- a-HfO₂ with a surface OH coverage of 6.7 per nm², reaction [C8H17S]* + Hf(NMe2)4 → NMe2* + [C8H17S]Hf(NMe2)3 (Hf(NMe2)4 = tetrakis(dimethylamido)hafnium) at a full inhibitor layer of 1-octanethiol (bound by OctSH + OH* → C8H17S* + H2O; 4.2 per nm²), 10 Pa gas pressure, 1.19 nm² cell: transition-state theory on r²SCAN+rVV10 (remark: not checked against measurements; a higher saddle may lie on the way; from a constrained structure, not a true saddle; one patch of a glass that a learned potential made; with estimated vibrations) activation energy of the reaction from the adsorbed state, from the local Arrhenius slope at 250 °C 2.76 eV, log10 A (s⁻¹), reaction from the adsorbed state, 250 °C 7.5, log10[k(250 °C)/s⁻¹] for the adsorbed precursor state reacting -19.1, lg(k_rev/s⁻¹), T = 250 °C 12.9, log10 of the probability of reaction per gas-surface collision at 250 °C -32.8